Simulation summary

1. Mg3RhAg2 (space group P-3m1): HISS density of states within about 0.4 eV of the Fermi level 0.252 states/eV per atom
2. V12NiSi3 (space group Pmmm), neutral Si-on-V antisite (site 1 of 5), 32-atom cell: HSE density of states within about 0.4 eV of the Fermi level 0.691 states/eV per atom
3. Zr₂Nb (space group P4/nmm, tetragonal), neutral Zr vacancy defect (VZr) (13-fold site), supercell of 24 atoms: HSE density of states within about 0.4 eV of the Fermi level 1.094 states/eV per atom
4. Fe₂Pt (space group Pnma, orthorhombic), neutral Pt vacancy defect (VPt), supercell of 24 atoms: r²SCAN+rVV10 density of states within about 0.4 eV of the Fermi level 0.685 states/eV per atom, spin polarisation near the Fermi level -61.07 %, net spin moment of the cell 50.67 μB, largest spin moment on one atom 3.196 μB